Compound, Space group, Case, Method, Result
Ni4AgNb, F-43m, -, WC, electronic DOS in a window of about ±0.2 eV centered on the Fermi energy 0.675 states/eV per atom
WNi2Ag, P4/mmm, -, DFT-r2SCAN, "electronic DOS in a window of about ±0.2 eV centered on the Fermi energy 0.554 states/eV per atom; average v_F 4.543 10⁵ m/s; direction-averaged Drude plasma frequency 5.587 eV; ω_p (basal plane) 5.779 eV; c-axis Drude plasma frequency 5.180 eV; bulk resistivity × MFP, directional mean 8.990 10⁻¹⁶ Ω m²"
GaPd7, Fm-3m, constrained to the Pd7Sn lattice, DFT-HSE06, electronic DOS in a window of about ±0.2 eV centered on the Fermi energy 1.002 states/eV per atom
Ru2GaAl, P4/mmm, on the lattice of Co2GaAl, vdW-DF-cx, electronic DOS in a window of about ±0.2 eV centered on the Fermi energy 0.650 states/eV per atom; average v_F 5.346 10⁵ m/s